DFT results

Within r2SCAN+U, Na₂Mn₃O₇ [P-1] is found to have a compression modulus of 92 GPa.
Within r²SCAN, the (331) surface of TaW5 [Cmmm] is found to have a surface energy γ of 3.70 J m-2.
A neutral N vacancy defect (Vac_N) in beta-niobium(V) oxynitride was studied in r²SCAN, where its change in net magnetic moment per vacancy equals 0.00 μB.
CoOs [Pmma] was studied in r²SCAN, where its magnetization M equals 0.00 μB/atom.
Within HSE06, calcium titanium trioxide [R-3] is found to have a magnetization M of 0.00 μB/atom.
Within r2SCAN+rVV10, pyrite-type magnesium ditelluride is found to have an enthalpy of formation of -0.72 eV per atom.
Within r²SCAN, La5Ir19P12 [P-62m] is found to have a volume per atom of 15.8 Å3/atom.
The (001) surface of PrZnAl [C2/m] was studied in r²SCAN, where its surface energy γ equals 0.88 J m-2.